The Fe$_{i}$ defect in rhombohedral Bi$_{2}$Se$_{3}$ was studied in r2SCAN+rVV10 with HSE06 band edges (remark: a lower state may be missing; a further charge may be stable; this method missed its lab check), where its highest stable defect charge state equals 3 e and its lower end of the stable charge-state range equals 1 e.
Within r2SCAN with HSE06 band edges, the Re$_{Pb}$ defect in antiferroelectric PbZrO$_{3}$ (on the 4h site with 8 O neighbours at a mean 2.73 Å) is found to have a highest stable defect charge state of 5 e and a lower end of the stable charge-state range of -3 e.
Within DD-RSH-CAM, interstitial Ag in orthorhombic Sb2Se3 (Pnma) (remark: a lower state may be missing; a charge may not be stable; this method missed its lab check) is found to have a highest stable defect charge state of 3 e.
The Rh$_{Zr}$ defect in ordered Hf$_{0.5}$Zr$_{0.5}$O$_{2}$ (P2$_{1}$) (an ordered alloy) was studied in hybrid DFT (HSE06) (remark: a charge may not be stable; the carriers may be the host's own), where its highest stable defect charge state equals 3 e.
Within r2SCAN with HSE06 band edges, In on Ti's site in rutile TiO2 (P42/mnm) (remark: this method missed its lab check) is found to have a highest stable defect charge state of 1 e.
The Y$_{Zn}$ defect in ordered Mg$_{0.5}$Zn$_{0.5}$O (Pmc2$_{1}$) (an ordered alloy) was studied in r2SCAN with HSE06 band edges (remark: a further charge may be stable; this method missed its lab check), where its highest stable defect charge state equals 1 e and its lower end of the stable charge-state range equals 0.00 e.
Within DD-RSH-CAM, substitutional vanadium on the titanium site in tetragonal PbTiO$_{3}$ (P4mm) (remark: this method missed its lab check) is found to have a highest stable defect charge state of 1 e and a lower end of the stable charge-state range of -1 e.
Within DD-RSH-CAM, the Au$_{i}$ defect in trigonal Te (P3$_{1}$21) (remark: a lower state may be missing; a further charge may be stable; this method missed its lab check) is found to have a highest stable defect charge state of 1 e and a lower end of the stable charge-state range of 0.00 e.
Within DD-RSH-CAM, the Al$_{La}$ defect in A-type La$_{2}$O$_{3}$ is found to have a highest stable defect charge state of 3 e and a lower end of the stable charge-state range of -1 e.
Substitutional vanadium on the arsenic site in monoclinic As$_{2}$Se$_{3}$ (on the 4e site with 3 Se neighbours at a mean 2.42 Å) was studied in DD-RSH-CAM (remark: a further charge may be stable; this method missed its lab check), where its highest stable defect charge state equals 1 e and its lower end of the stable charge-state range equals -1 e.
Within hybrid DFT (HSE06), Sr on Ge's site in rutile GeO2 (P42/mnm) (remark: a further charge may be stable) is found to have a highest stable defect charge state of 0.00 e and a lower end of the stable charge-state range of -2 e.
Within dielectric-dependent range-separated hybrid r2SCAN, substitutional Mo on the W site of freestanding single-layer Janus WSSe (2H phase) (remark: a charge is only barely stable) is found to have a most positive thermodynamically stable charge of 0.00 e and a lowest accessible stable charge state q of -1 e.
Within DD-RSH-CAM, F on Te's site in 2H-MoTe2 (P63/mmc) (remark: this method missed its lab check) is found to have a highest stable defect charge state of 1 e and a lower end of the stable charge-state range of 0.00 e.
Within r2SCAN+rVV10 with HSE06 band edges, the Sb$_{Te}$ defect in rhombohedral Bi$_{2}$Te$_{3}$ (R$\bar{3}$m) (on the 6c site with 3 Bi + 2 Te neighbours at a mean 3.36 Å) (remark: a charge may not be stable; a further charge may be stable; this method missed its lab check) is found to have a highest stable defect charge state of 1 e and a lower end of the stable charge-state range of -1 e.
The Si$_{Cd}$ defect in CdTe was studied in hybrid DFT (HSE06) (remark: a further charge may be stable), where its highest stable defect charge state equals 2 e and its lower end of the stable charge-state range equals 0.00 e.
Within r2SCAN with HSE06 band edges, the Te$_{P}$ defect in GaP (remark: this method missed its lab check) is found to have a highest stable defect charge state of 1 e and a lower end of the stable charge-state range of 0.00 e.